DFT results

Al3AsP2 (space group P3m1) | DFT-LDA | hole mass (harmonic mean over directions): 0.311 m_e | shear modulus (Hill average): 47.06 GPa | Young's modulus (Hill average): 118.9 GPa | elastic constant C11: 155.6 GPa | elastic constant C12: 52.60 GPa
GaAl₂BAs₄ (space group Pmm2) | DFT (PBEsol) | hole mass (harmonic mean over directions): 0.190 m_e | shear modulus (Hill average): 47.66 GPa | Young's modulus (Hill average): 119.7 GPa | Poisson's ratio (Hill average): 0.256 | Vickers hardness (empirical estimate): 7.196 GPa
AlB₃N₄ (space group P3m1), +2% isotropic strain within the (11-20) plane | r2SCAN+D4 | hole mass (harmonic mean over directions): 0.913 m_e
BaCuSeF (space group P4/nmm) | WC | hole mass (harmonic mean over directions): 0.690 m_e
SrCaHf₂O₆ (space group I-42m) | DFT (PBE) | hole mass (harmonic mean over directions): 1.059 m_e
In5AlP3As3 (space group P3m1), +1.8% shear strain between [11-20] and [1-100] | DFT (PBEsol) (remark: doubtful: the gap is so narrow that the bands may be inverted) | hole mass (harmonic mean over directions): 0.070 m_e
Al₂TaNbO₈ (space group Cm) | WC | hole mass (harmonic mean over directions): 2.734 m_e | shear modulus (Hill average): 78.67 GPa | Young's modulus (Hill average): 206.8 GPa | Poisson's ratio (Hill average): 0.314 | longitudinal speed of sound in a polycrystal: 7.388 km/s
InCu₇O₄ (space group C2/m) | DFT (PBE) | hole mass (harmonic mean over directions): 1.405 m_e
Na2HgI4 (space group I-4), +2% biaxial strain in the (001) plane | DFT (r2SCAN) | hole mass (harmonic mean over directions): 1.029 m_e
ordered Al₀.₅Ga₁.₅O₃ (space group R3), ε_biax = +2% in the (0001) plane, all other strains zero | PBE+D3 | hole mass (harmonic mean over directions): 1.694 m_e | energy relative to the unstrained cell: 12.58 meV/atom | mean in-plane stress, positive in tension: 9.963 GPa
ScAlN2 (space group P-6m2) | RPBE | hole mass (harmonic mean over directions): 0.377 m_e
Na₃HF₂ (space group C2/m), +1.6% uniaxial deformation along [100] | rev-vdW-DF2 (remark: doubtful) | hole mass (harmonic mean over directions): 3.146 m_e
WMoS4 (space group R3m), +3% uniaxial strain along [11-20] | GFN1-xTB (tight binding) (remark: doubtful: it relaxed to a cell whose proportions differ from the given one's by over 8%) | hole mass (harmonic mean over directions): 0.623 m_e | energy relative to the unstrained cell: 7.344 meV/atom | uniaxial stress, positive in tension: 4.446 GPa
Al₄TeSeS₂ (space group P3m1), +3% uniaxial deformation along [11-20] | PBE+D3(BJ) (remark: doubtful: the gap is so narrow that the bands may be inverted) | hole mass (harmonic mean over directions): 0.303 m_e
Mo4S5Se3 (space group P3m1), -1.2% biaxial strain in the (0001) plane | optB88-vdW | hole mass (harmonic mean over directions): 1.081 m_e
GeSi₂N₄ (space group P2₁/m), at 15 gigapascals | revPBE+D3(BJ) | hole mass (harmonic mean over directions): 1.115 m_e